DFT-PBEsol predicts that Pca2₁ Hf0.5Zr0.5O2 with 6.25% Ga on cation sites, compensated by vacancies on 1.56% of O sites (stress-free, Hf15Zr15Ga2O63 SQS supercell, one configuration) (remark: not checked against measurements) has a B_VRH of 200 GPa and a G_VRH of 91 GPa.

transition-state theory on rev-vdW-DF2//r²SCAN+rVV10 gives the reaction HfCp2Cl2 → Hf(C5H5)2Cl* + Cl* (HfCp2Cl2 = dichlorobis(cyclopentadienyl)hafnium) at a full inhibitor layer of butanethiol (bound by BuSH → C4H9* + S* + ½ H2; 2.7 per nm²), less one molecule per cell, on bare W(110) (1.48 nm² cell, gas at 10 Pa) (remark: not checked against measurements; the inhibitors move aside, over an unknown barrier; with estimated vibrations) a log10(r_fwd / s⁻¹) per site at 250 °C, reverse reaction neglected of 4.1.

r²SCAN + Landauer transport predicts that Al at the Σ13(510)[001] symmetric tilt GB in bcc Mo (substitutional at Mo site, 3.95 solute atoms/nm²) (remark: this method missed its lab check on pure metals' clean boundaries; the solute changed the boundary's structure; may not be converged) has an excess specific resistance relative to the clean boundary of 0.393 fΩ m², an area-specific resistance of 0.982 fΩ m², a 1 − T̄ (T̄ = mean electron transmission probability) of 54.8 % and an area-normalised Landauer conductance, G/A of 0.5583 ×10¹⁵ S/m².

r²SCAN+rVV10 predicts that w-AlN:La with La at 33.3% of cation sites ((0001) film, biaxial strain ε = +1%, one quasi-random cation arrangement in an Al32La16N48 cell) has an average Born effective charge of Al perpendicular to the c axis of 2.64 e, a mean Born dynamical charge of Al along [0001] or [001] (c axis) of 2.74 e, an average Born effective charge of La perpendicular to the c axis of 3.84 e, a mean Born dynamical charge of La along [0001] or [001] (c axis) of 3.93 e, an average Born effective charge of N perpendicular to the c axis of -3.04 e and a mean Born dynamical charge of N along [0001] or [001] (c axis) of -3.14 e.

r²SCAN+rVV10 on rescaled rev-vdW-DF2 geometries gives Rh(100) with one Rh atom 3.7 Å below the surface replaced by Cl (remark: the same calculation in rev-vdW-DF2 missed its lab check on pure metals) an energy to replace one rhodium atom with chlorine, referred to gaseous HCl less half a molecule of H2 and to solid rhodium of 3.56 eV.

RPBE//rev-vdW-DF2 gives the reaction Ru(C2H5)* + H* → Ru* + C2H6* on Ru(10-15) (remark: this method puts whole depositions too far uphill) an energy of reaction with all species adsorbed separately of 0.24 eV.

PBEsol on HSE06 geometries predicts that Ag_i in quartz (SiO2) (P3221, No. 154) (charge +2, spin 1/2, about C2 symmetry, nucleus: Si with 4 O at 1.58 to 1.69 Å, 2.89 Å from the atom with the most spin, mean of 2 alike) has a net spin within the atom's Voronoi cell of 0.000 electrons.

PBEsol + transition-state theory with r²SCAN vibrations predicts that the Si vacancy on Si-terminated fluorite CoSi2(311) (non-reconstructed surface, lowest-γ termination) (remark: the same calculation in r2SCAN missed its lab check on pure metals' adatoms; the vibrations may not be converged with the k-points; a lower path may exist; this ideal face wouldn't be stable in equilibrium) has a log₁₀(D_⊥ / cm² s⁻¹) of the defect at 300 °C, perpendicular to [0-11] of -12.7, a log10 of the surface mass-transport diffusivity δD (cm³/s) at 100 °C across [0-11], stoichiometric crystal of -33.2, a log10 of the surface mass-transport diffusivity δD (cm³/s) at 300 °C across [0-11], stoichiometric crystal of -25.1 and a log10 of the surface mass-transport diffusivity δD (cm³/s) at 400 °C across [0-11], stoichiometric crystal of -22.8.

RPBE on r²SCAN+rVV10 geometries gives one strontium atom on an unsupported, defect-free monolayer of 1T-HfSe2 (remark: the same calculation in r2SCAN+rVV10 missed its lab check; may not be converged) an E_bind at the most favourable binding site, free-atom reference, positive when bound of 2.68 eV and a saddle-point energy for permeation relative to the free atom of 1.93 eV.

r²SCAN+rVV10 gives silicon (100)-(2×1) with a single hydrogen on each dimer atom, after 3.4 H per nm² are replaced by bromine (1.18 nm^2 surface supercell) (remark: this method missed its lab check on level shifts) a vacuum level shift relative to the unmodified surface, referenced to the electrostatic potential deep in the slab of 0.65 eV.

DFT (r2SCAN) predicts that P63mc 4H-SiC with 2.08% Sn occupancy of the C sublattice (1.0×10²¹ cm⁻³) (charge-neutral periodic doping, hexagonal site bonded to 4 silicon atoms, cell fixed to the undoped r2SCAN lattice, dopant site symmetry 3m, no spin-orbit interaction) (remark: not checked against measurements; another form is close in energy, and other methods may prefer it; the valence band edge is ill-defined) has a ΔE on doping of the lowest split VBM level of -0.230 eV, a Bloch spectral weight of the lowest level of the split VBM of 68 %, a doping-induced shift of the second-lowest VBM-derived level of 0.776 eV and a share of the valence-band-edge spectral weight in the second-lowest split level of 26 %.

RPBE ΔSCF on r²SCAN+rVV10 geometries predicts that a Si atom (in Cl4Si2; bonded to 2 Cl and Si, and to Ni of the surface) of reacted Si2Cl6 (split into Cl4Si2 (on Ni and Si) and 2 × Cl (on Si)) on clean NiSi(010) surface (indexed in Pnma with b as the shortest axis) (adsorption density 0.89 nm⁻²) (remark: not checked against measurements; the thin slab distorts; the surface is metastable, as it has a lower form; other products may be lower) has a chemical shift of the silicon 2p3/2 binding energy relative to Si with 3 Cl and one Si as neighbours in Si2Cl6 vapour after adding the work function of the surface without adsorbate of -3.73 eV.

r²SCAN+rVV10 gives the reaction Sn (adatom) + Sb (top layer) → Sn (top layer) + Sb (adatom) (incorporation of an adatom) on clean Si(001)-2×1, with its top layer of Sb (slab area 2.36 nm² per cell) (remark: includes a rearrangement of the surface) a Hirshfeld charge of the Sn atom (in the top layer) of 0.07 e.

PBE0-D3(BJ)/SMD//B3LYP-D4 with no outer waters predicts that the aqueous conversion of [CeF5(H2O)2]⁻ (pentagonal bipyramidal, singlet) to [CeF5(H2O)]⁻ (octahedral, singlet) (balanced with H2O(l)) (remark: not checked against measurements) has a standard Gibbs energy change at 25 °C of -15.7 kJ mol⁻¹.

DFT (r2SCAN) gives B on Ga's site next to interstitial H in wurtzite GaN (P63mc) (charge +1, Cs symmetry, local vibrational mode: the 7th highest of 13) (remark: may lie within the host's longitudinal optical band) a KE(defect B)/KE(mode) of 0.54, a fraction of the mode's kinetic energy on an N atom 1.52 Å from the defect's B (largest fraction among 3 such atoms) of 0.10, a mode kinetic energy fraction on N at 1.52 Å from the defect B atom (2nd highest value among 3 such neighbors) of 0.10, a fractional contribution to the mode's kinetic energy from the 3rd largest contributor of 3 nitrogen atoms 1.52 Å from the defect's boron of 0.09 and a vibration angle of the defect's B atom with respect to the c-axis of 74 deg.

a collision-limit estimate on ωB97M-V//PBE0-D3(BJ) gives the gas-phase reaction AlMe2Cl(PH3) → AlMe2Cl + PH3 (remark: not checked against measurements; at the collision or kT/h limit) a log₁₀ of the upper-bound high-pressure-limit rate coefficient in s⁻¹ at 400 °C of 13.1.

rev-vdW-DF2 gives pseudomorphic Fe on Os(0001) (remark: the same calculation in r2SCAN+rVV10 missed its lab check on wetting) a differential formation energy per atom of monolayer 1, unstrained bulk metal reference (wetting if negative) of 0.08 eV, a ΔE_f (ML 2) per atom vs. unstrained bulk metal of 0.04 eV, a ΔE_f (ML 3) per atom vs. unstrained bulk metal of 0.24 eV, a change in surface energy on adding the first monolayer, relative to the bulk metal of 0.19 J m⁻², a first-layer binding energy per atom with respect to isolated gas-phase atoms (positive if bound) of 4.95 eV and a burial energy per atom of the first monolayer, below the substrate's top layer of 0.19 eV.

r²SCAN on HSE06 geometries predicts that the Vac_Si-Cl_C complex in 4H-SiC (4H polytype, charge +1, spin 1, on the hexagonal site of Si and the quasi-cubic site of C, about Cs symmetry, nucleus: Si with 4 C at 1.83 to 1.91 Å, 3.18 Å from the atom with the most spin, mean of 2 alike) has a net spin within the atom's Voronoi cell of 0.001 electrons.

r²SCAN-D4/SMD//B3LYP-D4 with 12 explicit outer waters predicts that the aqueous-phase ligand substitution step [Ge(OH)6]²⁻ + HF ⇄ [GeF(OH)5]²⁻ + H2O (remark: not checked against measurements, and ωB97M-V/SMD's mean absolute error on binding constants is 1.8 log units) has a log K_eq at 25 °C of 4.4.

r²SCAN+rVV10 gives SiH(NMe2)3 adsorbed on amorphous InGaZnO4 with 6.9 OH per nm² (coverage 0.86 per nm², intact) (remark: one small patch, and a learned potential made the glass; the surface is metastable, as it has a lower form; at best metastable, as a reacted form is lower in r2SCAN+rVV10) a net atoms-in-molecules (Bader) charge on the adsorbate of 0.19 e and an adsorption-induced vacuum level shift of -0.42 eV.

rev-vdW-DF2 gives atomic Si on the Al-terminated Al3Ta(110) surface (1.4 Si atoms/nm², most stable site) (remark: metastable, as a structure with a displaced host atom lies lower) a maximum host-atom displacement of 0.35 Å and a host strain energy E_strain of 0.36 eV.

ωB97X-D3(BJ) predicts that the gas-phase oxygen transfer Ru(C2H5)Cp(CO) + N2O → RuO(C2H5)Cp(CO) + N2 has a transition-state entropy at 298 K and 1 bar (relative to the separated reactants, triplet path, step 1 of 2) of -115.8 J/(mol K) and a zero-point contribution to the transition-state enthalpy (relative to the separated reactants, triplet path, step 1 of 2) of -4.6 kJ/mol.

a collision-limit estimate on CCSD(T)//PBE0-D3(BJ) gives the gas-phase reaction Os(PF3)5 → Os(PF3)4 + PF3 (remark: not checked against measurements) a log₁₀ of the upper-bound high-pressure-limit rate coefficient in s⁻¹ at 200 °C of -3.3, a log₁₀ of the upper-bound high-pressure-limit rate coefficient in s⁻¹ at 300 °C of 0.7 and a log₁₀ of the upper-bound high-pressure-limit rate coefficient in s⁻¹ at 400 °C of 3.5.

DFT-PBEsol predicts that wz-AlN:Li,Ti with 8.33% Li and 16.7% Ti as percentages of all cation sites (stress-free, Al36Ti8Li4N48 SQS supercell, one configuration) (remark: the same calculation in r2SCAN+rVV10 missed its lab check) has an ε_xx^∞ (x ⊥ c) of 5.41 and an ε_zz^∞ (z ∥ c) of 5.78.